Calculated properties

Crystal  Case  Functional  Remark  Barrier zero-point correction ΔZPE [eV]
N in-diffusion at Al/Rh-terminated RhAl(110)  4 N adatoms per cell (5.3 per nm²), the least tightly bound one going from its lowest-energy adsorbed state to its lowest-energy absorbed state up to 2.15 Å deep, the rest staying on the surface  rev-vdW-DF2  not checked against measurements; metastable, as a structure with two adatoms bonded lies lower; the highest saddle may be that of a move along the surface  -0.02